Simulation summary

According to PBEsol on HSE06 geometries, substitutional Mg on the Ti site in anatase (titanium dioxide) (charge -1, spin 1/2, about C2v symmetry, nucleus: Ti with 6 O at 1.84 to 2.07 Å, 2.07 Å from the atom with the most spin, mean of 2 alike) (remark: this charge is never the stable one) has an isotropic ⁴⁷Ti hyperfine coupling a of 2.67 MHz, an axial ⁴⁷Ti hyperfine coupling b (A∥ = a + 2b) of -0.14 MHz, a quadrupole coupling eQVzz/h of ⁴⁷Ti of 14.4 MHz and a net spin on the atom (in its Voronoi cell) of -0.022 electrons.
At the rev-vdW-DF2//r2SCAN+rVV10 level, the etch step *Cu + *F → CuF(g) (the Cu is an adatom, and takes F from the terrace) on Cu(100) with 1.0 F per nm² on its terrace (1.01 nm² cell) (remark: not checked against measurements; a higher saddle may lie on the way) shows an activation barrier of 0.22 eV, a reverse barrier (from the adsorbed products) of 0.16 eV and an overall barrier (largest rise from any state to a later one, desorption included) of 2.74 eV.
According to r2SCAN+rVV10 on r2SCAN geometries, an extra Cu atom in borophosphosilicate glass with three B and two P to 14 Si (charge +1, Fermi level at mid-gap, mean over cells' lowest sites) (remark: not checked against measurements; the glass is a bond-switching model) has a solution energy (against bulk Cu) of 1.14 eV and a solution energy (against a free Cu atom) of -3.00 eV.
According to r²SCAN, the Σ99 (7 7 10)[1-10] symmetric tilt grain boundary in bcc Ta (remark: may depend on the cell's size) has a radius of the largest interstitial hole, to the nearest nucleus of 2.13 Å.
According to HSE06 on r2SCAN+rVV10 geometries, P42/nmc ZrO₂ with 6.25 cation% Ce layered plane by plane into adjacent cation planes normal to the polar phase's c-axis (fully relaxed Zr₃₀Ce₂O₆₄ supercell) (remark: the same calculation in r2SCAN+rVV10 missed its lab check) has an energy relative to the polar Pca21 phase of 20.1 meV per formula unit.
According to r2SCAN+rVV10, the reaction Al(acac)* + 2 F* → Al vacancy + AlF2(acac)(g) at a top Al atom (originally bonded to 4 F and 2 O) on amorphous AlOF model (surface: rebuilt, cell area: 1.39 nm²) (remark: not checked against measurements; one site of one small amorphous model) has a desorption energy of the etch product of 5.39 eV.
At the ωB97M-V/C-PCM//B3LYP-D4 level, the aqueous cleavage of the Si-N bond of Si(NH2)2(OH)-N(SiH3)2 (a cluster model of silicon nitride) by H3PO4 (3 further explicit waters, etchant at 1 mol/L, associative path) (remark: this method missed its lab check) shows a Gibbs energy of the reactant complex relative to the separated reactants (25 °C) of 4.3 kJ/mol, a Gibbs energy of the first transition state relative to the separated reactants (Si-O forms, 25 °C) of 7.6 kJ/mol, a Gibbs energy of the first intermediate relative to the separated reactants (adduct, 25 °C) of -16.9 kJ/mol, a Gibbs energy of the second transition state relative to the separated reactants (H transfer, 25 °C) of 15.2 kJ/mol, a Gibbs energy of the second intermediate relative to the separated reactants (adduct, 25 °C) of -5.6 kJ/mol and a Gibbs energy of the third transition state relative to the separated reactants (Si-N breaks, 25 °C) of -0.7 kJ/mol.
According to PBEsol, V_Pd–V_Si complex in palladium silicide (Pd₂Si) [P-62m] (remark: the same calculation in r2SCAN missed its lab check on diffusion in compounds; may depend on the cell's size; the crystal distorts easily, so it may depend on the cell) has an effective formation energy (stoichiometric crystal at 300 °C) of 2.70 eV.
At the B2GP-PLYP-D3(BJ)//ωB97X-D3(BJ) level, gaseous WF2⁻ (quartet, anion of: tungsten difluoride) (remark: the doublet is spin-contaminated, so the true gap may differ much; a ground state's spin is unsure) shows an electronic energy of the doublet relative to the quartet of 0.18 eV.
At the r2SCAN + Boltzmann transport level, fcc Rh(100) roughened by a two-layer-high mound of about one monolayer of its own atoms (surface cell area 116 Å²) (remark: this method missed its lab check) shows a diffuseness 1 - p of electron scattering (share of drift momentum lost, 0 if specular) of 0.962 and an added resistivity times thickness per surface of a thick film of 6.40 μΩ cm nm.
According to r2SCAN+rVV10, an M-phase (P21/c) HfO₂ (011) film with 8 layers of metal ions and vacuum on both sides (NH₃ uptake: 3 per 37 Å² per face) (remark: not checked against measurements; sensitive to the arrangement of H; the k-mesh can miss a band edge) has an electron affinity (from the bulk band edge, face with the higher vacuum level) of -0.13 eV and an electron affinity (from the bulk band edge, face with the lower vacuum level) of -0.24 eV.
At the rev-vdW-DF2//r2SCAN+rVV10 level, the reaction SiHCl(g) → SiHCl* (addition to dangling bonds; the Si atom bridges the two sites) at the two atoms of one dimer (bare Si and bare Si) on otherwise H-passivated Si(001)-2×1 surface (surface supercell of 2.36 nm²) (remark: not checked against measurements; one of the step's bonds has already formed) shows an adsorption energy before reaction (negative if bound) of -1.69 eV.
At the rev-vdW-DF2 level, HCN adsorbed on N/Ti-terminated TiN(100) (remark: this method missed its lab check on binding energies) shows a harmonic free energy of adsorption at 10 Pa (200 °C) of 0.54 eV, a harmonic free energy of adsorption at 10 Pa (300 °C) of 0.79 eV and a harmonic free energy of adsorption at 10 Pa (400 °C) of 1.04 eV.
At the RPBE+D4 level, B at the coincidence interface of Rh(111) with two sheets of graphene (solute coverage of one atom per 0.81 nm², surface unit cells matched 13:16, relative rotation 13.9°, -1.6% and -1.6% strain on graphene) (remark: not checked against measurements; an idealized interface, with no sites tried inside the graphene) shows a segregation energy from an interstitial site in bulk Rh (negative if bound) (most stable site) of -0.75 eV.
According to r2SCAN+rVV10, methoxo(methyl)bis(methylcyclopentadienyl)hafnium adsorbed on a full inhibitor layer of acetylacetone (enol) (bound by Hacac → C5H7O2* + ½ H2; 2.5 per nm²), less one molecule per cell, on clean Ru(0001) surface (supercell area of 1.57 nm²) has a shortest distance from the molecule's C to the surface's Ru of 2.71 Å, a height of the precursor's Hf above the undisturbed layer's top heavy atom of 2.3 Å and a net Bader charge of the adsorbed molecule of 0.03 e.
At the r2SCAN+rVV10 level, the reaction C2H5* + H* → C2H6(g) (recombinative desorption) at two bonded surface atoms (Ga-C2H5 and N-H) on otherwise clean GaN(10-10) surface (surface supercell of 1.32 nm²) (remark: not checked against measurements) shows a reaction energy (to the separated products) of 1.75 eV, a reaction energy (to the adsorbed products, before desorption) of 1.33 eV and a desorption energy of the gaseous product of 0.41 eV.
At the r2SCAN+rVV10 level, a C atom (bonded to H and 2 O) of intact adsorbed HCOOH on dried amorphous SiO2, with strained, exposed Si and 1.4 free OH per nm² (coverage 0.69 per nm²) (remark: one small patch, and a learned potential made the glass; the surface is metastable, as it has a lower form; at best metastable, as a reacted form is lower) shows a bond length C-H of 1.09 Å, a shortest bond length C-O of 1.24 Å, a longest bond length C-O of 1.30 Å and a height above the adsorbate-free surface's top heavy atom of 0.7 Å.
According to rev-vdW-DF2, the reaction SiH3SiH2SiH2* → SiH2SiH2* + SiH3* on Ru/Si-terminated CsCl-type RuSi(110) (remark: the saddle has no imaginary mode on a rigid slab; an earlier saddle may be higher; further bonds break past the saddle) has a Si-Si distance in the transition state (breaking bond) of 4.24 Å, a net Bader charge on the adsorbate in the transition state of 0.15 e and a zero-point correction to the forward barrier of -0.09 eV.
At the LDA level, α-PbO₂-type TiO₂ with 1 La and 1 Ta both substituting for Ti per 16 formula units (most stable arrangement identified, cell fully relaxed at 0 GPa) (remark: the same calculation in r2SCAN+rVV10 missed its lab check; the rutile cell is partly reconstructed; the rutile cell can't hold a distortion that may lower it; the α-PbO2-type cell is partly reconstructed; these methods wrongly put other TiO2 phases below rutile; the α-PbO2-type cell's phonons weren't tested) shows an energy relative to the rutile phase of -80.4 meV per formula unit.
According to PBE0-D3(BJ), the gas-phase reaction Ti(iPr)Cl3 → TiHCl3 + propene (remark: not checked against measurements) has a reaction enthalpy at 298 K of 153.5 kJ/mol and a reaction entropy at 298 K and 1 bar of 161 J/(mol K).
At the HSE06 level, Y_Al in the TiN(001)/a-Al₂O₃/TiN(001) stack with 5.2 excess O per nm² (3.6 Å from the electrode's outer plane at interface 1, in the amorphous Al2O3, at a site bonded to 1 N + 5 O, 8.6×10¹³ per cm²) (remark: one site in one model; the defect moves or rebonds away from this site; includes a wider rearrangement of the stack; another form of the defect shifts it differently; only its sign was checked against measurements) shows a shift of the electron barrier (positive if the effective work function rises) of -1.02 eV.
At the HSE06-D3//r2SCAN+rVV10 level, octafluorocyclobutane adsorbed on a free monolayer of MoS2, with one top S in 16 missing (coverage 0.72 per nm², intact) (remark: not checked against measurements) shows an adsorption energy (negative if bound) of -0.38 eV.
At the HSE06 on r2SCAN+rVV10 geometries level, t-ZrO₂ (P42/nmc) (lattice-matched to the polar phase's (111) plane under -1% biaxial strain, in its own preferred orientation by energy) (remark: the same calculation in r2SCAN+rVV10 missed its lab check) shows an energy relative to the polar Pca21 film of 27.2 meV per formula unit.
At the PBEsol level, wurtzite Al0.75Sc0.25N with Ga on 8.33% of the cation sites ((0001) film at -1% biaxial strain, one quasi-random Al32Sc12Ga4N48 cell) (remark: not checked against measurements) shows a lattice constant a of 3.197 Å and a lattice constant c of 5.074 Å.
According to HSE06 (relaxed in HSE06) + transition-state theory with r2SCAN prefactors, low-density a-InGaZnO₄ containing one V_O, ρ = 5.53 g cm⁻³ (remark: a learned potential made the glass; not checked against measurements) has a standard deviation over samples of the activation energy of the defect's diffusivity (charge +2, 100 to 400 °C) of 0.16 eV.
According to PBE0-D3(BJ)/SMD//B3LYP-D4, the wet-etch step in which H₃PO₄ in water breaks the Ga-O bond of the Ga₂O₃ cluster model Ga(OH)₂(H₂O)-OGa(OH)₂(H₂O) (1 M etchant, 3 more waters treated explicitly, bond from the metal to the incoming group forms first) (remark: this method missed its lab check; the change with temperature is unreliable; the metal has fewer neighbors than in many solids, so may react far more easily than its film; the metal may hold too few waters; ωB97M-V's barriers on metals are below measured ones; forms with a further bridge, which can be much lower, were left out) has a log10 of the Eyring rate per bond in s⁻¹ (80 °C, 1 mol/L of etchant) of 8.7 and a log10 of the Eyring rate per bond in s⁻¹ (160 °C, 1 mol/L of etchant) of 8.9.
According to optB88-vdW on rev-vdW-DF2 geometries, an ordered monolayer of the amine C6H7N (R-NH2 → RNH2*, R = phenyl) on bare Mo(110) surface (packing density 3.58 molecules/nm², 1 per supercell) (remark: not checked against measurements; noisy by about 0.05 eV) has a work function of the uncoated surface of 4.84 eV.
According to HISS, H at an interstitial site in amorphous In-Ga oxide (In:Ga = 1:5 at. ratio) (remark: a learned potential made the glass; not checked against measurements; in r2SCAN it would probably ionise first at some sites) has a standard deviation over sites of the lowest single-hop barrier (charge -1, H moves among the metals) of 0.35 eV.
At the harmonic transition-state theory on r2SCAN+rVV10//rev-vdW-DF2 level, the step WF₂* + H* → WF* + HF* on the Si-terminated (112) facet of the tetragonal phase of WSi₂ (remark: the same calculation in rev-vdW-DF2 missed its lab check on barriers; the saddle is only one stage's, and another may be higher; DFT didn't follow the whole path) shows a log10 of the forward rate constant in s⁻¹ (200 °C, per site at unit coverages) of -0.8, a log10 of the forward rate constant in s⁻¹ (300 °C, per site at unit coverages) of 1.6, a log10 of the forward rate constant in s⁻¹ (400 °C, per site at unit coverages) of 3.3 and a log10 of the backward rate constant in s⁻¹ (300 °C, per site at unit coverages) of 8.2.
At the rev-vdW-DF2 level, the band of the symmetric N-H stretch of weakly hydrogen-bonded NH2 bonded to Si (2 modes per cell) at the reacting site after the step Mo(CO)6 → Mo(CO)5* + CO on β-Si₃N₄(0001) with 6.0 NH₂/nm² and 6.0 NH/nm² (simulation cell of 1.5 nm²) (remark: not checked against measurements; the product may have lower forms) shows an infrared intensity (per cell, field normal to the surface) of 3.8 km/mol.
According to scalar-relativistic MP2, the Li + Tl system (two neutral atoms in free space) (lowest electronic state found, relative to the separated-atom limit) (remark: not checked against measurements; lacks spin-orbit coupling, which matters here) has an interaction energy (1.3 Å apart) of 12.91 eV, an interaction energy (1.4 Å apart) of 8.922 eV, an interaction energy (1.5 Å apart) of 6.167 eV, an interaction energy (1.6 Å apart) of 4.242 eV, an interaction energy (1.8 Å apart) of 1.955 eV and an interaction energy (2 Å apart) of 0.759 eV.
At the harmonic transition-state theory on RPBE//rev-vdW-DF2 level, the reaction acac* → CH3C(O)CC(CH3)O* + H* on Al-terminated RuAl(100) (acac: acetylacetonate) shows a log10 of the forward rate constant in s⁻¹ (200 °C) of 6.8, a log10 of the forward rate constant in s⁻¹ (300 °C) of 8.2, a log10 of the forward rate constant in s⁻¹ (400 °C) of 9.1 and a log10 of the backward rate constant in s⁻¹ (300 °C, per site at unit coverages) of 3.8.